| Crystal | System | Functional | Carbon 2p content of the orbital vacated by vertical electron removal [%] | Chlorine 3p content of the orbital vacated by vertical electron removal [%] | Tantalum 5d content of the orbital vacated by vertical electron removal [%] | Silicon 3p content of the orbital vacated by vertical electron removal [%] | Hydrogen 1s content of the orbital vacated by vertical electron removal [%] | Hole-orbital RMS radius (vertical ionisation) [Å] |
|---|---|---|---|---|---|---|---|---|
| gaseous Ta(CH2SiMe3)Cl4 | name: tetrachloro(trimethylsilylmethyl)tantalum | ωB97M-V//ωB97X-D3(BJ) | 61 | 12 | 10 | 8 | 4 | 2.2 |